Simulation summary

According to DFT (r2SCAN), Rh3Ru (Pm-3m) has a calculated band gap Eg of 0.00 eV. At the PET-OMAD-S (machine-learned potential) level, orthorhombic YMoN₃ (Cmcm, #63) shows a Hill shear modulus of 75.41 GPa, a polycrystalline Young's modulus (Hill) of 194.2 GPa, a VRH Poisson's ratio of 0.288, a polycrystalline P-wave velocity of 6.681 km/s, a transverse wave speed cT in a polycrystalline solid of 3.648 km/s and a Debye temperature (elastic) of 511.3 K. According to MACE-MPA-0 (machine-learned potential), monoclinic SnHfSi₂O₇ (C2, #5) has a Debye temperature (elastic) of 475.7 K. At the DFT (LDA) level, tetragonal Sc₂RhAu (P4/mmm, #123) shows a DOS near EF (about ±0.2 eV) of 0.738 states/eV per atom and an average electron speed at the Fermi level of 4.534 10⁵ m/s. According to DFT (PBEsol), rhombohedral gallium(III) antimonide (GaSb) (R3̄m, #166) (-1% strain applied along the [0001] axis) has an atomic volume of 28.6 Å^3/atom. According to hybrid DFT (HSE06), monoclinic Nb₄Co₅Ir₃ (P2/m, #10) (remark: doubtful) has an E_f of -0.30 eV/atom. At the DFT (r2SCAN) level, orthorhombic BeCd₂Zn₂Te₅ (Imm2, #44) shows an electron effective mass m* of 0.13 m_e. According to DFT (PBEsol), CaTa2O6 (P4/mmm) (remark: doubtful) has an electron effective mass m* of 0.40 m_e. At the hybrid DFT (HSE06) level, hexagonal BaSnTe (P6̄m2, #187) shows a DOS near EF (about ±0.2 eV) of 0.586 states/eV per atom and an average electron speed at the Fermi level of 4.987 10⁵ m/s. At the DFT (PBEsol) level, trigonal ScCo₂ZnGe₂ (P3̄m1, #164) shows a minimum optical phonon frequency ω_min at the Γ point (imaginary modes negative) of 135.3 cm⁻¹, a phonon-limited in-plane resistivity ρab at 300 K of 17.03 μΩ cm, an e-ph resistivity at 300 K (I ∥ c) of 33.70 μΩ cm, an electron-phonon coupling constant λ of 0.288 and an electronic mean free path ℓ at 300 K of 6.398 nm. According to DFT (PBEsol), hexagonal La₂AgSi₃ (P6̄m2, #187) has a minimum optical phonon frequency ω_min at the Γ point (imaginary modes negative) of 103.2 cm⁻¹, a phonon-limited in-plane resistivity ρab at 300 K of 39.40 μΩ cm, an e-ph resistivity at 300 K (I ∥ c) of 223.6 μΩ cm and an electronic mean free path ℓ at 300 K of 3.402 nm. According to PET-OMat-S (machine-learned potential), TaNbAsP (Imm2) has a bulk elastic modulus of 181 GPa. At the DD-RSH-CAM level, cubic Rb₂CaZnF₆ (Fm3̄m, #225) shows a calculated Eg^dir of 12.53 eV. At the DFT (PBEsol) level, tetragonal Ba₄MgTe₅ (I4/mmm, #139) shows an elastic stiffness constant C13 of 11.30 GPa, an elastic stiffness constant C33 of 77.67 GPa, an elastic stiffness constant C44 of 11.05 GPa, a VRH Poisson's ratio of 0.271, a polycrystalline P-wave velocity of 3.308 km/s and a transverse wave speed cT in a polycrystalline solid of 1.853 km/s. At the rMS-RPBEl level, wurtzite zinc(II) selenide (P6₃mc, #186) (+1% strain applied along the [112̄0] axis) shows an energy difference ΔE with respect to the unstrained lattice of 0.561 meV/atom and a uniaxial normal stress (compression negative) of 0.715 GPa. According to DFT (r2SCAN), trigonal TaNbW₂C₂ (P3m1, #156) has an intrinsic resistivity at 300 K of 12.3 μΩ cm.